Calculated properties

Within a mean-field microkinetic model on rev-vdW-DF2 (worse than guessing on published processes), three-step thermal ALD of Ni on the Ni(111) surface with sequential Ni(CO)₄, CH₃CH₂I and H₂ exposures (doses: 10 Pa for 2 s then 100 Pa for 10 s then 100 Pa for 10 s, with 5 s purges) (remark: this model missed its lab check; may miss an oxide, with no Hubbard U; the model has no sink for the precursor's carbon, so any that stays limits growth; unlimited, CVD-like growth from an endless supply of gas, with solid C favoured) is found to have a net Ni growth per cycle (100 °C) of 3.4 atoms/nm² and a net Ni growth per cycle (200 °C) of 2200 atoms/nm².

Within a mean-field microkinetic model on RPBE//rev-vdW-DF2 (worse than guessing on published processes), thermal ALD of Ni2Si on Ni-terminated δ-Ni2Si(100) (axes b < a < c) from Ni(CO)4, then SiCl4, then H2 (doses: 10 Pa for 2 s then 100 Pa for 10 s then 100 Pa for 10 s, with 5 s purges) (remark: this model missed its lab check; growth from the precursor alone may be false; the model has no sink for the precursor's carbon, so any that stays limits growth; unlimited, CVD-like growth from an endless supply of gas, off the film's composition, with solid C favoured) is found to have a net Ni growth per cycle (300 °C) of 28000 atoms/nm².

Ni(CH₂CHCH₂)₂/Si₂Cl₆/H₂ thermal ALD of NiSi on Ni/Si-terminated NiSi(010), cell axes ordered b < a < c (doses: 10 Pa for 2 s then 100 Pa for 10 s then 100 Pa for 10 s, with 5 s purges) was studied in a mean-field microkinetic model on RPBE//rev-vdW-DF2 (worse than guessing on published processes) (remark: this model missed its lab check; growth from the precursor alone may be false; the precursor already loosens a ligand as it lands; the model has no sink for the precursor's carbon, so any that stays limits growth; saturation is unsure, as dense layers rebuild the surface; self-limited growth, off the film's composition, with solid C favoured), where its net Ni growth per cycle (100 °C) equals 0.32 atoms/nm² and its net Si growth per cycle (100 °C) equals 0.00 atoms/nm².

Within a mean-field microkinetic model on rev-vdW-DF2 (worse than guessing on published processes), NiSi₂ by thermal atomic layer deposition, Ni(EtCp)2, SiH₃CH₃ (AB sequence), on Si-terminated NiSi₂(111) (doses: 10 Pa for 2 s then 100 Pa for 10 s, with 5 s purges) (remark: this model missed its lab check; growth from the precursor alone may be false; the model has no sink for the precursor's carbon, so any that stays limits growth; saturation is unsure, as dense layers rebuild the surface; by-products leave only because the model's crowding weakens their binding; unlimited, CVD-like growth from an endless supply of gas, off the film's composition, with solid C favoured) is found to have a net Ni growth per cycle (400 °C) of 440 atoms/nm² and a net Si growth per cycle (400 °C) of 18 atoms/nm².